crystal & system & theory & remark & result \\
\hline
HCOOH* → CHOH* + O* on Mo(110) already carrying 8.9 × 10¹⁴ Cl adatoms/cm² & periodic surface cell of 1.12 square nanometres & optB88-vdW//rev-vdW-DF2 & the same calculation in rev-vdW-DF2 missed its lab check on clean surfaces' barriers; the layer rearranges into a higher form than its reference, and a lower one may exist & activation energy (E$_{a}$) relative to the adsorbed reactant state 0.61 eV; activation energy of the reverse reaction from the separately adsorbed products 0.88 eV \\
the reaction Ru(CH2CHCHCH2)* → Ru* + CH2CHCHCH2* on Ru(10-11) & - & optB88-vdW//rev-vdW-DF2 & the same calculation in rev-vdW-DF2 missed its lab check & activation energy (E$_{a}$) relative to the adsorbed reactant state 0.38 eV \\